Calculated properties

## Ga4P2NAs (Ima2)
DFT (PBEsol) results
energy of mixing from Ga4P3As and Ga4N3As in the Amm2 structure: 69.02 meV/atom